First-principles data

Formula & Space group & System & Functional & Remark & Result \\
\hline
Ba1 Ga3 Mg5(010) surface & Cmcm & - & r²SCAN & - & work function 3.10 eV \\
Pb2O(SO4) & C2/m & - & Boltzmann equation in r²SCAN & - & mean phonon Γ/ω (r2SCAN, 300 K) 23.3 % \\
SrCoRuO5 & P21/c & temperature: 300 & Boltzmann equation in r²SCAN+U & without scattering by spins & r2SCAN+U direction-averaged lattice thermal conductivity κ_L at 300 K 4.61 W/(m K); minimum over directions of the lattice thermal conductivity κ_l at 300 K from Boltzmann transport using r2SCAN with a Hubbard U correction 2.11 W/(m K); κ_L,max/κ_L,min at 300 K from the r²SCAN+U phonon BTE 3.06 \\
Ba3 C3 N3 Rh1(10-10) surface & P6_3/m & - & r²SCAN & - & γ_surf 0.48 J m⁻² \\
Cu1 Ge1 P1 S1(0001) surface & R3m & - & r²SCAN+rVV10 & - & γ_surf 0.70 J m⁻² \\
MgTi3N4 & Cmmm & - & G₀W₀@r²SCAN & - & τ_e at 2 eV (G₀W₀) 2.6 fs; mean free path for inelastic scattering of 2 eV electrons at the G0W0 level 0.46 nm; mean free path for inelastic scattering of 5 eV electrons at the G0W0 level 0.3 nm; G0W0 quasiparticle lifetime of holes 2 eV below the Fermi level 9.2 fs; hole λ_inel (2 eV, G₀W₀) 3.9 nm \\
Li2CdGeS4 & Pmn21 & - & r²SCAN+rVV10 & - & shear elastic modulus 18 GPa; Young's modulus 47 GPa \\
La2 O12 W3 & C2/c & - & harmonic phonons in HSE06 (as a correction to r²SCAN's) & - & average vibrational frequency calculated with the HSE06 hybrid functional 373 cm⁻¹; zero-point vibrational energy calculated with HSE06 69.4 meV/atom; phonon ω_min over cell-doubling q (HSE06, < 0 if imaginary) 27 cm⁻¹; HSE06 maximum phonon frequency ω_max 1000 cm⁻¹; one-dimensional root-mean-square displacement of tungsten at 0 K (HSE06) 0.03096 Å \\
AlAsO4 & P3121 & - & HSE & - & computed band gap 6.28 eV \\
Al1 As1 S1 Zn1 & Pca2_1 & start: r²SCAN & GW (G₀W₀@r²SCAN) & - & computed band gap 3.34 eV \\
Mn2Co3Ga & Cmmm & (110) surface & r²SCAN & - & work function 4.10 eV \\
Ruddlesden-Popper Ba2SnO4 & - & - & r²SCAN, quasi-harmonic to first order & - & mean linear thermal expansion coefficient at 300 K from r2SCAN 10.3 ×10⁻⁶ K⁻¹; r²SCAN mean coefficient of linear thermal expansion (CLTE) between 300 and 1000 K 11.3 ×10⁻⁶ K⁻¹; mode-averaged Grüneisen parameter at 300 K calculated with the r²SCAN functional 1.55; (∂P/∂T)_V at 300 K (r2SCAN) 3.30 MPa/K \\